Q: What does LAK on r2SCAN geometries give for an In atom (bonded to 6 O; 2.12 Å from the defect) at an O vacancy (charge +2; the missing O was bonded to 2 In, 1 Ga and 1 Zn; nearest metals Ga at 2.0 Å, In at 2.1 Å, Zn at 2.2 Å, In at 2.2 Å and In at 3.4 Å) in a-In–Ga–Zn–O with cation ratio In:Ga:Zn = 3:2:1 (remark: such values missed their lab check, which had only other elements; a learned potential made the glass)?
A: The ¹¹⁵In quadrupolar coupling constant C_Q is -185 MHz.

Q: What does r2SCAN with semicore states give for an O atom (bonded to 2 In and 1 Zn at 1.99 to 2.18 Å) in amorphous InZnO_x (In/Zn = 2/1) (defect-free, melt-quenched sample 8) (remark: such values missed their lab check; a learned potential made the glass)?
A: The ¹⁷O NMR quadrupolar coupling parameter C_Q is 3.05 MHz.

Task: estimate the r2SCAN+rVV10 result for a gain peak (mostly the scissor of BH2 bonded to Ge) in the infrared difference spectrum (after less before, reacting groups only, field normal to the surface, 20 cm-1 line width) of the step BH3(g) → BH2* + H* (at two bonded surface atoms (bare Ge and bare Ge)) on otherwise H-terminated Si(110) (1.3 nm² supercell) (remark: the product may have lower forms).
Answer: harmonic frequency 1120 cm-1

Task: estimate the r2SCAN on PBEsol geometries result for substitutional Pd on the Ta site at the 1/2⟨111⟩ 71° mixed dislocation in Ta in Im-3m (Burgers vector b = 1/2⟨111⟩, ξ = ⟨111⟩, glide on (110), linear defect density of 1 per 8.5 Å) (remark: this method missed its lab check).
Answer: defect–dislocation binding energy, positive for attraction 0.40 eV

Q: What does G0W0@ωB97X-D3(BJ)//ωB97X-D3(BJ) give for gaseous Al(vinyl)2 (name: divinylaluminium) (remark: not checked against measurements)?
A: The binding energy of occupied level 13, counted from the highest, with levels of like energy grouped is 24.0 eV.

Q: What does r2SCAN+rVV10//rev-vdW-DF2 give for adsorbed H atom on the Ru/Si-terminated RuSi(110) surface (CsCl-type lattice) pre-dosed with 8.2 Cl per nm² (0.97 nm² surface supercell) (remark: the same calculation in rev-vdW-DF2 missed its lab check on clean surfaces; the surface itself rearranges; the layer rearranges into a lower form than its reference; the search may have missed a lower arrangement of the layer)?
A: The formation energy relative to H2(g) is -0.02 eV and the coverage-induced change in adsorption energy from the clean surface (positive if weaker) is 0.26 eV.

Task: estimate the HSE06 on r2SCAN geometries result for the recoil ejection of Ge from the surface of H/Ge(111) with one H atop every surface Ge atom (θ = 0° kick along the outward normal to Ge, anchored by 4 Ge-Ge bonds, 2.34 Å below the highest atom, 1.25 nm² cell, 0 K) (remark: the same calculation in r2SCAN missed its lab check on differences between elements' cohesive energies).
Answer: E_removal (neutral Ge to infinite separation, unrelaxed) 7.92 eV

Task: estimate the r²SCAN result for substitutional F on the O site adjacent to substitutional F on the O site in quartz-type GeO2 (net charge 0 e) (remark: such values missed their lab check).
Answer: ΔEB(O 1s) w.r.t. perfect bulk (initial-state approx., 1 atom, 4.3 Å from defect center) -0.10 eV, ΔEB(Ge 2p) w.r.t. perfect bulk (initial-state approx., 1 atom, 4.5 Å from defect center) -0.06 eV and average change in oxygen 1s binding energy from its perfect-crystal value for 2 atoms 4.8 Å from the defect center (initial-state approximation) 0.28 eV